Calculated properties

Task: estimate the hybrid DFT (HSE06) result for the Sb$_{La}$ defect in A-La$_2$O$_3$ (charge -1, spin 1/2, about Cs symmetry, nucleus: La with 7 O at 2.34 to 2.77 Å, 4.03 Å from the atom with the most spin, mean of 2 alike) (remark: this charge is never the stable one; the isotropic part lacks core polarization).
Answer: lanthanum-139 principal hyperfine constant closest to zero 18.3 MHz, middle eigenvalue of the ¹³⁹La hyperfine interaction tensor (ordered by absolute value) 18.6 MHz and eigenvalue of the ¹³⁹La hyperfine interaction tensor with the largest absolute value 27.4 MHz